DFT results

RhF6* + Al* -> RhF5* + AlF* on Rh (111); harmonic transition-state theory on RPBE//rev-vdW-DF2 (remark: the barrier may be too low, as DFT didn't follow the whole path); log10 of the backward rate constant in s⁻¹ (300 °C, per site at unit coverages) -18.0
elementary step CO2* → CO* + O* on the Si-terminated (011) surface of PtSi (axes b < a < c); harmonic transition-state theory on optB88-vdW//rev-vdW-DF2 (remark: the same calculation in rev-vdW-DF2 missed its lab check on barriers; the surface itself rearranges); log10 of the backward rate constant in s⁻¹ (300 °C, per site at unit coverages) 11.3
the reaction SiHBr* → SiBr* + H* on Si-terminated tetragonal MoSi2(112); harmonic transition-state theory on r2SCAN+rVV10//rev-vdW-DF2 (remark: the same calculation in rev-vdW-DF2 missed its lab check on barriers; the surface itself rearranges; the barrier may be too low, as DFT didn't follow the whole path); log10 of the backward rate constant in s⁻¹ (300 °C, per site at unit coverages) 5.4
SiHBr2_ads → SiHBr_ads + Br_ads on silicon-terminated TaSi2(10-12); harmonic transition-state theory on r2SCAN+rVV10//rev-vdW-DF2 (remark: the same calculation in rev-vdW-DF2 missed its lab check on barriers; the surface itself rearranges; no saddle was found on the path); log10 of the backward rate constant in s⁻¹ (300 °C, per site at unit coverages) 5.4
SiI2CH2CHCH2* → CH2CHCH2* + SiI2* on Ni-terminated δ-Ni2Si(100) (lattice parameters b < a < c); harmonic transition-state theory on RPBE//rev-vdW-DF2 (remark: a bond is so stretched that an adsorbate may be little more than its pieces); log10 of the backward rate constant in s⁻¹ (300 °C, per site at unit coverages) 6.5
elementary step H2* + F* ⟶ HF* + H* on F-precovered Mo(110) at 7.1 F per nm², lateral cell area: 1.12 nm²; harmonic transition-state theory on rev-vdW-DF2 (remark: this method missed its lab check on clean surfaces' barriers; the layer rearranges into a higher form than its reference, and a lower one may exist; an adsorbed state may be short-lived); log10 of the backward rate constant in s⁻¹ (300 °C, per site at unit coverages) 10.1
dissociation step Mo(C6H6)(NH3)(ad) → Mo(C6H6)(ad) + NH3(ad) on β-Mo2N(001) with mixed Mo/N termination; harmonic transition-state theory on r2SCAN+rVV10//rev-vdW-DF2 (remark: the same calculation in rev-vdW-DF2 missed its lab check on barriers; the program warned about an electronic state); log10 of the backward rate constant in s⁻¹ (300 °C, per site at unit coverages) 6.0
surface reaction NH3* + O* → NH2* + OH* on the Al-terminated RuAl(100) surface; harmonic transition-state theory on r2SCAN+rVV10//rev-vdW-DF2 (remark: the same calculation in rev-vdW-DF2 missed its lab check on barriers); log10 of the backward rate constant in s⁻¹ (300 °C, per site at unit coverages) 10.1
formation of ring-opened CHCHCHCHCHCHCHCH* from cyclo[CHCHCHCHCHCHCHCH]* on copper (111); harmonic transition-state theory on RPBE//rev-vdW-DF2 (remark: only an estimate, as no saddle converged); log10 of the backward rate constant in s⁻¹ (300 °C) 6.1; log10 of the reaction probability per collision from the gas (300 °C) -23.7
the reaction Ir(MeCp)(chd)* → Ir(cyclo[C(CH2)CHCHCHCH])(chd)* + H* on Ir(111), chd: 1,3-cyclohexadiene; harmonic transition-state theory on RPBE//rev-vdW-DF2; log10 of the backward rate constant in s⁻¹ (300 °C, per site at unit coverages) -5.4; log10 of the reaction probability per collision from the gas (300 °C) -14.2
the reaction CH3CH(CH3)CH3* → CH3C(CH3)CH3* + H* on Hf/N-terminated HfN(100); harmonic transition-state theory on RPBE//rev-vdW-DF2 (remark: the program warned about an electronic state); log10 of the backward rate constant in s⁻¹ (300 °C, per site at unit coverages) -2.4; log10 of the reaction probability per collision from the gas (300 °C) -20.2
reaction TiCpCl3* + Al* → TiCpCl2* + AlCl* on Al-terminated Al3Ti(110); harmonic transition-state theory on RPBE//rev-vdW-DF2 (remark: a lower path, on which other bonds change too, may exist); log10 of the backward rate constant in s⁻¹ (300 °C, per site at unit coverages) -3.3
the reaction Cu(Cp)* → Cu* + (Cp)* on Al-terminated θ-CuAl2(001); harmonic transition-state theory on rev-vdW-DF2 (remark: this method missed its lab check on barriers; the surface itself rearranges; the saddle has no imaginary mode on a rigid slab); log10 of the backward rate constant in s⁻¹ (300 °C, per site at unit coverages) 9.5
reaction Ti(N(CH3)2)4* → Ti(N(CH3)2)3* + N(CH3)2* on Si-terminated TiSi(210) (axes b < c < a); harmonic transition-state theory on RPBE//rev-vdW-DF2 (remark: the barrier may be too low, as DFT didn't follow the whole path); log10 of the backward rate constant in s⁻¹ (300 °C, per site at unit coverages) 5.9; log10 of the reaction probability per collision from the gas (300 °C) -15.8
reaction of adsorbed H2O with adsorbed Cl to give adsorbed HCl and adsorbed OH on Al-terminated γ-TiAl(110); harmonic transition-state theory on rev-vdW-DF2 (remark: this method missed its lab check on barriers); log10 of the backward rate constant in s⁻¹ (300 °C, per site at unit coverages) 10.5
dissociation of adsorbed SiHI into adsorbed SiI and H on the Co/Si-terminated CoSi(100) surface; harmonic transition-state theory on rev-vdW-DF2 (remark: this method missed its lab check on barriers); log10 of the backward rate constant in s⁻¹ (300 °C, per site at unit coverages) 12.7
oxygen atom transfer from adsorbed WO((CH3)3CN) to the W(110) surface leaving adsorbed W((CH3)3CN); harmonic transition-state theory on RPBE//rev-vdW-DF2 (remark: a bond is so stretched that an adsorbate may be little more than its pieces; a ligand is bound by another atom than usual; the saddle has no imaginary mode on a rigid slab; the barrier may be too low, as DFT didn't follow the whole path); log10 of the backward rate constant in s⁻¹ (300 °C, per site at unit coverages) 0.6
surface reaction SiCl3OC(CH3)(CHC(CH3)(O))(ads) → SiCl2OC(CH3)(CHC(CH3)(O))(ads) + Cl(ads) on CsCl-type RuSi(110) with Ru/Si termination; harmonic transition-state theory on r2SCAN+rVV10//rev-vdW-DF2 (remark: the same calculation in rev-vdW-DF2 missed its lab check on barriers); log10 of the backward rate constant in s⁻¹ (300 °C, per site at unit coverages) -4.1; log10 of the reaction probability per collision from the gas (300 °C) -3.3
the reaction SiCl* → Cl* + Si* on Sc/Si-terminated ScSi(010) (axes c < a < b); harmonic transition-state theory on r2SCAN+rVV10//rev-vdW-DF2 (remark: the same calculation in rev-vdW-DF2 missed its lab check on barriers; the program warned about an electronic state); log10 of the backward rate constant in s⁻¹ (300 °C, per site at unit coverages) 0.5
reaction HCl* → Cl* + H* on Si-terminated ZrSi2(021) (axes c < a < b); harmonic transition-state theory on optB88-vdW//rev-vdW-DF2 (remark: the same calculation in rev-vdW-DF2 missed its lab check on barriers; the saddle is mainly another motion than the bond's breaking); log10 of the backward rate constant in s⁻¹ (300 °C, per site at unit coverages) -3.4; log10 of the reaction probability per collision from the gas (300 °C) -0.2
AlH(CH3)2Cl* + TaCl4* -> Ta(CH3)Cl4* + AlH(CH3)Cl* on Al-terminated Al3Ta (110); harmonic transition-state theory on RPBE//rev-vdW-DF2 (remark: the saddle is only one stage's, and another may be higher; the barrier may be too low, as DFT didn't follow the whole path; DFT didn't follow the whole path); log10 of the backward rate constant in s⁻¹ (300 °C, per site at unit coverages) -4.0
reaction Al(CH3CH(CH2)CH3)2(dmap)* → Al(CH3CH(CH2)CH3)2* + dmap* on Al/Ni-terminated NiAl(110), dmap: 1-dimethylamino-2-propoxide; harmonic transition-state theory on RPBE//rev-vdW-DF2 (remark: only an estimate, as no saddle converged); log10 of the backward rate constant in s⁻¹ (300 °C, per site at unit coverages) 8.2; log10 of the reaction probability per collision from the gas (300 °C) -16.1
reaction Al(CH3CH(CH2)CH3)2(CH2CHCH2)* → Al(CH3CH(CH2)CH3)(CH2CHCH2)* + CH3CH(CH2)CH3* on Al/Rh-terminated RhAl(110); harmonic transition-state theory on optB88-vdW//rev-vdW-DF2 (remark: the same calculation in rev-vdW-DF2 missed its lab check on barriers; no saddle was found on the path); log10 of the backward rate constant in s⁻¹ (300 °C, per site at unit coverages) 10.3; log10 of the reaction probability per collision from the gas (300 °C) 0.0
the reaction Al(CH3)Cl2* → AlCl2* + CH3* on Ru(0001); harmonic transition-state theory on r2SCAN+rVV10//rev-vdW-DF2 (remark: the same calculation in rev-vdW-DF2 missed its lab check on barriers; no saddle, as the path falls straight to the products); log10 of the backward rate constant in s⁻¹ (300 °C, per site at unit coverages) 10.4; log10 of the reaction probability per collision from the gas (300 °C) 0.0
the reaction HCN* → CH* + N* on Si/Ti-terminated C54-TiSi2(131) (axes a < b < c); harmonic transition-state theory on optB88-vdW//rev-vdW-DF2 (remark: the same calculation in rev-vdW-DF2 missed its lab check on barriers); log10 of the backward rate constant in s⁻¹ (300 °C, per site at unit coverages) -3.1; log10 of the reaction probability per collision from the gas (300 °C) 0.0
dissociation of adsorbed CCN into adsorbed C2 and N on the Al/Co-terminated CoAl(110) surface; harmonic transition-state theory on RPBE//rev-vdW-DF2 (remark: the program warned about an electronic state); log10 of the backward rate constant in s⁻¹ (300 °C, per site at unit coverages) -0.6
the reaction Nb(CH3)* → Nb* + CH3* on Si-terminated NbSi2(10-12); harmonic transition-state theory on optB88-vdW//rev-vdW-DF2 (remark: the same calculation in rev-vdW-DF2 missed its lab check on barriers; the surface itself rearranges; the saddle has no imaginary mode on a rigid slab; an earlier saddle may be higher; the saddle is mainly another motion than the bond's breaking); log10 of the backward rate constant in s⁻¹ (300 °C, per site at unit coverages) 8.2
CH3C(CH2)CH3(a) → CH3CCH3(a) + CH2(a) at the Si-terminated WSi2(112) surface, tetragonal polymorph; harmonic transition-state theory on r2SCAN+rVV10//rev-vdW-DF2 (remark: the same calculation in rev-vdW-DF2 missed its lab check on barriers; the surface itself rearranges); log10 of the backward rate constant in s⁻¹ (300 °C, per site at unit coverages) 1.1
SiH3Cl_ads → SiH3_ads + Cl_ads on silicon-terminated CoSi2(111); harmonic transition-state theory on RPBE//rev-vdW-DF2; log10 of the backward rate constant in s⁻¹ (300 °C, per site at unit coverages) 0.4; log10 of the reaction probability per collision from the gas (300 °C) -13.2
decomposition of the BO adsorbate to B and O adatoms on mixed Al/Sc-terminated Al3Sc(111); harmonic transition-state theory on rev-vdW-DF2 (remark: this method missed its lab check on barriers; the surface itself rearranges; an adsorbed atom has sunk below the surface; the saddle has no imaginary mode on a rigid slab); log10 of the backward rate constant in s⁻¹ (300 °C, per site at unit coverages) 1.1
cleavage of a bond to Cl in SiCl3N(C(CH3)(NCH3))(CH3)* forming SiCl2N(C(CH3)(NCH3))(CH3)* and Cl* on NiSi(111) terminated by a mixed Ni/Si layer; harmonic transition-state theory on r2SCAN+rVV10//rev-vdW-DF2 (remark: the same calculation in rev-vdW-DF2 missed its lab check on barriers); log10 of the backward rate constant in s⁻¹ (300 °C, per site at unit coverages) -11.2; log10 of the reaction probability per collision from the gas (300 °C) -2.3
the reaction Al(CH3)Cl2* → AlCl2* + CH3* on Co(0001); harmonic transition-state theory on r2SCAN+rVV10//rev-vdW-DF2 (remark: the same calculation in rev-vdW-DF2 missed its lab check on barriers; no saddle, as the path falls straight to the products; a reactant or product has no intact minimum); log10 of the backward rate constant in s⁻¹ (300 °C, per site at unit coverages) 8.7